Calculated properties

r2SCAN predicts that K2Sn3O7 (space group Pnma) has a cell volume per atom of 14.1 Å³ per atom.
r²SCAN+rVV10 predicts that the (012) surface plane of CaSn2F6 (space group P-1) has a surface energy σ of 0.31 J m⁻².
r2SCAN predicts that Mg2Zr (space group I4/mmm) has a bulk modulus B of 57 GPa.
PBEsol gives PtB (space group R-3m) a magnetic moment of 0.00 μB/atom.
r2SCAN predicts that Sc3Zr2Si3 (space group P63/mcm) has a magnetic moment of 0.00 μB/atom.
r²SCAN+rVV10 predicts that Sc3AlO6 (space group Ia-3) has a ΔEf of -3.72 eV/atom.
r2SCAN gives SrCu3Al5 (space group Pnma) a magnetic moment of 0.00 μB/atom.
HSE06 predicts that AgMgGaTe3 (space group I-42d) has a calculated min. direct gap of 1.72 eV and a bandgap calculated with spin–orbit coupling (SOC) of 1.50 eV.